Simulation summary

formula	case	functional	remark	Bader charge on Ti at the site of attack [e]	AIM charge on the departing oxygen atom [e]	AIM charge on the attacking hydrogen atom from the reactant molecule [e]	Bader charge on the transferred H atom [e]
TiO2 with an amorphous structure	reaction Ti-O + H2 → Ti-H + H-O of one molecule with one Ti-O bond, product of attack at the Ti of one TiO6 unit, on a typical 1.92 Å bond whose leaving O was shared by 3 Ti at 102° and 160° to it	r2SCAN+rVV10	a learned potential made the glass; other bonds change too; reducing the cations instead may be far more favourable; the attacked bond doesn't fully break	2.25	-1.30	-0.33	0.64